We ran RPBE on rescaled r2SCAN geometries on He migration by the interstitial mechanism in IrSi (Pnma) (on the way He takes a site of Si and pushes that atom out) (remark: not checked against measurements; one hop wasn't confirmed by a DFT saddle, so a barrier may be higher) and found that its diffusion barrier along [010] without ZPE correction is 0.93 eV and its migration energy Em along [010] including r2SCAN ZPE is 0.87 eV.